DFT results

Task: estimate the harmonic transition-state theory on rev-vdW-DF2 result for the reaction of adsorbed Si2H6 with adsorbed Cl to give adsorbed SiH3SiH2 and adsorbed HCl on Rh(111) pre-covered with 4.0 Cl atoms per nm² (surface cell area 1.01 nm²) (remark: this method missed its lab check on clean surfaces' barriers; it may split as it lands; the path may rise further; only an estimate, as no saddle converged; further bonds break past the saddle).
Answer: common logarithm of the rate constant of the forward reaction in s⁻¹ per site, at 200 °C and unit coverages 12.4, common logarithm of the rate constant of the forward reaction in s⁻¹ per site, at 300 °C and unit coverages 12.3 and common logarithm of the rate constant of the forward reaction in s⁻¹ per site, at 400 °C and unit coverages 12.3

Q: What does harmonic transition-state theory on r2SCAN+rVV10//rev-vdW-DF2 give for (CH3)2NNH2(ads) → CH3N(CH3)NH(ads) + H(ads) on ε-TaN(10-11) (N termination) (remark: the same calculation in rev-vdW-DF2 missed its lab check on barriers)?
A: The log10 of the forward rate coefficient in s⁻¹ at 200 °C is 9.8, the log10 of the forward rate coefficient in s⁻¹ at 300 °C is 10.4, the log10 of the forward rate coefficient in s⁻¹ at 400 °C is 10.7, the log₁₀(k_−1/s⁻¹), reverse step, per site with θ = 1 for each reacting adsorbate, T = 300 °C is -3.7 and the log10 of the reaction probability per gas-surface collision at 300 °C is 0.0.

Task: estimate the harmonic transition-state theory on optB88-vdW//rev-vdW-DF2 result for the surface reaction CH3NCH2_ads → CH3NCH_ads + H_ads on single-crystal Co(0001) (remark: the same calculation in rev-vdW-DF2 missed its lab check on barriers).
Answer: log10 of the forward rate coefficient in s⁻¹ at 200 °C 12.0, log10 of the forward rate coefficient in s⁻¹ at 300 °C 12.2, log10 of the forward rate coefficient in s⁻¹ at 400 °C 12.4, log₁₀(k_−1/s⁻¹), reverse step, per site with θ = 1 for each reacting adsorbate, T = 300 °C 7.9 and log10 of the reaction probability per gas-surface collision at 300 °C 0.0

Task: estimate the harmonic transition-state theory on rev-vdW-DF2 result for HCO(ads) → CO(ads) + H(ads) on Si-terminated Mo3Si(110) (remark: this method missed its lab check on barriers; the saddle is mainly another motion than the bond's breaking).
Answer: log10 of the forward rate coefficient in s⁻¹ at 200 °C 8.9, log10 of the forward rate coefficient in s⁻¹ at 300 °C 9.8, log10 of the forward rate coefficient in s⁻¹ at 400 °C 10.5 and log₁₀(k_−1/s⁻¹), reverse step, per site with θ = 1 for each reacting adsorbate, T = 300 °C 3.8

Q: What does harmonic transition-state theory on rev-vdW-DF2 give for C6H6* dissociation to cyclo[CCHCHCHCHCH]* and H* over Ir(211) (remark: this method missed its lab check on barriers)?
A: The log10 of the forward rate coefficient in s⁻¹ at 200 °C is 2.3, the log10 of the forward rate coefficient in s⁻¹ at 300 °C is 4.3, the log10 of the forward rate coefficient in s⁻¹ at 400 °C is 5.7, the log₁₀(k_−1/s⁻¹), reverse step, per site with θ = 1 for each reacting adsorbate, T = 300 °C is 3.8 and the log10 of the reaction probability per gas-surface collision at 300 °C is 0.0.

Task: estimate the harmonic transition-state theory on RPBE//rev-vdW-DF2 result for CH3C(CH3)NC* → CH3C(CH2)NC* + H* on Si-precovered Ni/Si-terminated NiSi(111) (13.0 Si/nm²) (surface cell area 1.16 nm²).
Answer: log10 of the forward rate coefficient in s⁻¹ at 200 °C 3.8, log10 of the forward rate coefficient in s⁻¹ at 300 °C 5.2 and log10 of the forward rate coefficient in s⁻¹ at 400 °C 6.2

Task: estimate the harmonic transition-state theory on optB88-vdW//rev-vdW-DF2 result for the reaction CH3C(O)2CHC(CH3)O* → CH3C(O)2CHC(CH2)O* + H* on Ru(10-15) (remark: the same calculation in rev-vdW-DF2 missed its lab check on barriers).
Answer: log10 of the forward rate coefficient in s⁻¹ at 200 °C 10.4, log10 of the forward rate coefficient in s⁻¹ at 300 °C 10.8, log10 of the forward rate coefficient in s⁻¹ at 400 °C 11.0 and log₁₀(k_−1/s⁻¹), reverse step, per site with θ = 1 for each reacting adsorbate, T = 300 °C 4.8

Q: What does harmonic transition-state theory on optB88-vdW//rev-vdW-DF2 give for the fragmentation of adsorbed Al(C2H5)3F into Al(C2H5)2F and C2H5 adspecies on Al-terminated RuAl(100) (remark: the same calculation in rev-vdW-DF2 missed its lab check on barriers; no saddle, as the path falls straight to the products)?
A: The log10 of the forward rate coefficient in s⁻¹ at 200 °C is 9.0, the log10 of the forward rate coefficient in s⁻¹ at 300 °C is 9.2, the log10 of the forward rate coefficient in s⁻¹ at 400 °C is 9.3 and the log₁₀(k_−1/s⁻¹), reverse step, per site with θ = 1 for each reacting adsorbate, T = 300 °C is 7.1.

Q: What does harmonic transition-state theory on optB88-vdW//rev-vdW-DF2 give for cyclo[C(CH2CH3)(SiH)CHCHCHCH]* → EtCp* + SiH* on Si-terminated NiSi2(111) (remark: the same calculation in rev-vdW-DF2 missed its lab check on barriers; no saddle, as the path falls straight to the products)?
A: The log10 of the forward rate coefficient in s⁻¹ at 200 °C is 8.9, the log10 of the forward rate coefficient in s⁻¹ at 300 °C is 9.8, the log10 of the forward rate coefficient in s⁻¹ at 400 °C is 10.4 and the log₁₀(k_−1/s⁻¹), reverse step, per site with θ = 1 for each reacting adsorbate, T = 300 °C is 8.7.

Task: estimate the harmonic transition-state theory on optB88-vdW//rev-vdW-DF2 result for the surface step MoO(OH)Cl2* + H* → MoOCl2* + H2O* on the (111) face of molybdenum (remark: the same calculation in rev-vdW-DF2 missed its lab check on barriers; the saddle is only one stage's, and another may be higher; DFT didn't follow the whole path).
Answer: common logarithm of the rate constant of the forward reaction in s⁻¹ per site, at 200 °C and unit coverages -6.3, common logarithm of the rate constant of the forward reaction in s⁻¹ per site, at 300 °C and unit coverages -2.8, common logarithm of the rate constant of the forward reaction in s⁻¹ per site, at 400 °C and unit coverages -0.4 and log₁₀(k_−1/s⁻¹), reverse step, per site with θ = 1 for each reacting adsorbate, T = 300 °C 5.3

Q: What does harmonic transition-state theory on rev-vdW-DF2 give for the reaction CH2C(CH2)OH* → CH2C(CH2)O* + H* on Cu(111) (remark: this method missed its lab check on barriers)?
A: The log10 of the forward rate coefficient in s⁻¹ at 200 °C is 5.2, the log10 of the forward rate coefficient in s⁻¹ at 300 °C is 6.5, the log10 of the forward rate coefficient in s⁻¹ at 400 °C is 7.4 and the log₁₀(k_−1/s⁻¹), reverse step, per site with θ = 1 for each reacting adsorbate, T = 300 °C is 6.5.

Task: estimate the harmonic transition-state theory on r2SCAN+rVV10//rev-vdW-DF2 result for the reaction C2H5* → C2H4* + H* on Al-terminated θ-CuAl2(001) precovered with 4.1 C2H5 per nm² (1.46 nm² cell) (remark: the same calculation in rev-vdW-DF2 missed its lab check on clean surfaces' barriers; the surface itself rearranges).
Answer: log10 of the forward rate coefficient in s⁻¹ at 200 °C -2.9, log10 of the forward rate coefficient in s⁻¹ at 300 °C -0.1, log10 of the forward rate coefficient in s⁻¹ at 400 °C 1.9 and log₁₀(k_−1/s⁻¹), reverse step, per site with θ = 1 for each reacting adsorbate, T = 300 °C 0.3

Q: What does harmonic transition-state theory on RPBE//rev-vdW-DF2 give for the reaction SiN(CH3)2* + H* → HN(CH3)2* + Si* on Si/Ti-terminated C54-TiSi2(131) (axes a < b < c)?
A: The common logarithm of the rate constant of the forward reaction in s⁻¹ per site, at 200 °C and unit coverages is 3.3, the common logarithm of the rate constant of the forward reaction in s⁻¹ per site, at 300 °C and unit coverages is 5.2, the common logarithm of the rate constant of the forward reaction in s⁻¹ per site, at 400 °C and unit coverages is 6.5 and the log₁₀(k_−1/s⁻¹), reverse step, per site with θ = 1 for each reacting adsorbate, T = 300 °C is 2.0.

Task: estimate the harmonic transition-state theory on r2SCAN+rVV10//rev-vdW-DF2 result for the CH2NH* fragmentation step giving CH2* + NH* on a TiN(100) slab with an N/Ti mixed termination (remark: the same calculation in rev-vdW-DF2 missed its lab check on barriers; the barrier may be too low, as DFT didn't follow the whole path).
Answer: log10 of the forward rate coefficient in s⁻¹ at 200 °C -2.3, log10 of the forward rate coefficient in s⁻¹ at 300 °C 0.4, log10 of the forward rate coefficient in s⁻¹ at 400 °C 2.3, log₁₀(k_−1/s⁻¹), reverse step, per site with θ = 1 for each reacting adsorbate, T = 300 °C 8.2 and log10 of the reaction probability per gas-surface collision at 300 °C -6.5

Task: estimate the harmonic transition-state theory on RPBE//rev-vdW-DF2 result for CH3CH2CH2CH2* ⟶ CH3CH2CH2CH* + H* at the Al-terminated (110) facet of γ-phase TiAl.
Answer: log10 of the forward rate coefficient in s⁻¹ at 200 °C 1.0, log10 of the forward rate coefficient in s⁻¹ at 300 °C 3.0, log10 of the forward rate coefficient in s⁻¹ at 400 °C 4.4 and log₁₀(k_−1/s⁻¹), reverse step, per site with θ = 1 for each reacting adsorbate, T = 300 °C 1.8

Task: estimate the harmonic transition-state theory on RPBE//rev-vdW-DF2 result for the conversion of adsorbed TiBr4 and adsorbed AlH2 into adsorbed AlH2Br and adsorbed TiBr3 on Al-terminated Al3Ti(110) (remark: the program warned about an electronic state).
Answer: common logarithm of the rate constant of the forward reaction in s⁻¹ per site, at 200 °C and unit coverages 10.5, common logarithm of the rate constant of the forward reaction in s⁻¹ per site, at 300 °C and unit coverages 10.9, common logarithm of the rate constant of the forward reaction in s⁻¹ per site, at 400 °C and unit coverages 11.2 and log₁₀(k_−1/s⁻¹), reverse step, per site with θ = 1 for each reacting adsorbate, T = 300 °C 8.5

Q: What does harmonic transition-state theory on rev-vdW-DF2 give for the reaction CH* → C* + H* on Si-terminated tetragonal MoSi2(112) (remark: this method missed its lab check on barriers; the surface itself rearranges)?
A: The log10 of the forward rate coefficient in s⁻¹ at 200 °C is -5.3, the log10 of the forward rate coefficient in s⁻¹ at 300 °C is -2.1, the log10 of the forward rate coefficient in s⁻¹ at 400 °C is 0.2 and the log₁₀(k_−1/s⁻¹), reverse step, per site with θ = 1 for each reacting adsorbate, T = 300 °C is 5.4.

Task: estimate the harmonic transition-state theory on optB88-vdW//rev-vdW-DF2 result for the reaction Mo(NH2)Cl* → Mo(NH2)* + Cl* on Mo/N-terminated β-Mo2N(001) (remark: the same calculation in rev-vdW-DF2 missed its lab check on barriers; the program warned about an electronic state).
Answer: log10 of the forward rate coefficient in s⁻¹ at 200 °C 4.8, log10 of the forward rate coefficient in s⁻¹ at 300 °C 6.2 and log10 of the forward rate coefficient in s⁻¹ at 400 °C 7.2

Task: estimate the harmonic transition-state theory on optB88-vdW//rev-vdW-DF2 result for the surface reaction AlHBr2_ads → AlBr2_ads + H_ads on single-crystal W(110) (remark: the same calculation in rev-vdW-DF2 missed its lab check on barriers).
Answer: log10 of the forward rate coefficient in s⁻¹ at 200 °C 11.3, log10 of the forward rate coefficient in s⁻¹ at 300 °C 11.7, log10 of the forward rate coefficient in s⁻¹ at 400 °C 12.0 and log10 of the reaction probability per gas-surface collision at 300 °C 0.0

Task: estimate the harmonic transition-state theory on r2SCAN+rVV10//rev-vdW-DF2 result for the reaction Rh(Me-amd)(CO)2* → Rh(CO)2* + Me-amd* on Al/Rh-terminated RhAl(110) (Me-amd: N,N'-dimethylacetamidinate) (remark: the same calculation in rev-vdW-DF2 missed its lab check on barriers).
Answer: log10 of the forward rate coefficient in s⁻¹ at 200 °C 12.0, log10 of the forward rate coefficient in s⁻¹ at 300 °C 12.2, log10 of the forward rate coefficient in s⁻¹ at 400 °C 12.3, log₁₀(k_−1/s⁻¹), reverse step, per site with θ = 1 for each reacting adsorbate, T = 300 °C 5.0 and log10 of the reaction probability per gas-surface collision at 300 °C 0.0

Q: What does harmonic transition-state theory on rev-vdW-DF2 give for the reaction ScHBr2* → ScBr2* + H* on Al/Sc-terminated Al3Sc(111) (remark: this method missed its lab check on barriers)?
A: The log10 of the forward rate coefficient in s⁻¹ at 200 °C is 11.2, the log10 of the forward rate coefficient in s⁻¹ at 300 °C is 11.6, the log10 of the forward rate coefficient in s⁻¹ at 400 °C is 11.8 and the log₁₀(k_−1/s⁻¹), reverse step, per site with θ = 1 for each reacting adsorbate, T = 300 °C is 10.9.

Q: What does harmonic transition-state theory on rev-vdW-DF2 give for the fragmentation of adsorbed Al(CH3)Cl2 into AlCl2 and CH3 adspecies on Al-terminated Al3Ta(110) (remark: this method missed its lab check on barriers; the saddle has no imaginary mode on a rigid slab)?
A: The log10 of the forward rate coefficient in s⁻¹ at 200 °C is 3.8, the log10 of the forward rate coefficient in s⁻¹ at 300 °C is 5.3, the log10 of the forward rate coefficient in s⁻¹ at 400 °C is 6.4, the log₁₀(k_−1/s⁻¹), reverse step, per site with θ = 1 for each reacting adsorbate, T = 300 °C is 10.1 and the log10 of the reaction probability per gas-surface collision at 300 °C is 0.0.

Q: What does harmonic transition-state theory on RPBE//rev-vdW-DF2 give for the reaction SiF2I2* → SiF2I* + I* on Si-terminated tetragonal WSi2(112) (remark: the reactant is unbound in this method, so this means little)?
A: The log10 of the forward rate coefficient in s⁻¹ at 200 °C is 9.3, the log10 of the forward rate coefficient in s⁻¹ at 300 °C is 9.9 and the log10 of the forward rate coefficient in s⁻¹ at 400 °C is 10.3.

Task: estimate the harmonic transition-state theory on rev-vdW-DF2 result for SiI* dissociation to I* + Si* over Si-terminated CoSi2(111) (remark: this method missed its lab check on barriers).
Answer: log10 of the forward rate coefficient in s⁻¹ at 200 °C 8.4, log10 of the forward rate coefficient in s⁻¹ at 300 °C 9.2, log10 of the forward rate coefficient in s⁻¹ at 400 °C 9.8 and log₁₀(k_−1/s⁻¹), reverse step, per site with θ = 1 for each reacting adsorbate, T = 300 °C 7.5